Simulation summary

a-InZnO (In:Zn = 1:2), O atom (bonded to 1 In and 3 Zn; 3.30 Å from the defect) at interstitial H (charge -1; as H on metal; nearest metals Zn at 1.6 Å, In at 1.9 Å, Zn at 2.1 Å, Zn at 2.6 Å and Zn at 3.2 Å)
functional: r2SCAN
remark: not checked against measurements; a learned potential made the glass; usually not the lowest form at this charge; without the cell's charged background, about 0.2 eV higher per unit of positive charge; with the core hole its sign may differ
O 1s XPS binding energy shift (initial-state approximation) referenced to the mean of all O sites in the defect-free film: -0.28 eV
initial-state O 1s core-level binding energy shift relative to the same atom in the defect-free structure: -0.06 eV

a-InZnO (In:Zn = 1:1), O atom (bonded to 1 In and 3 Zn; 2.96 Å from the defect) at an O vacancy holding one H (charge -1; as H on metal; the missing O was bonded to 3 In; nearest metals In at 2.1 Å, In at 2.2 Å, In at 2.3 Å, Zn at 3.1 Å and Zn at 3.2 Å)
functional: r2SCAN
remark: not checked against measurements; a learned potential made the glass; it may ionize in a larger cell; metals trap two of the electrons, and in HSE06 such forms are almost never as stable as charge +1; without the cell's charged background, about 0.2 eV higher per unit of positive charge; with the core hole its sign may differ
O 1s XPS binding energy shift (initial-state approximation) referenced to the mean of all O sites in the defect-free film: 0.23 eV
initial-state O 1s core-level binding energy shift relative to the same atom in the defect-free structure: -0.06 eV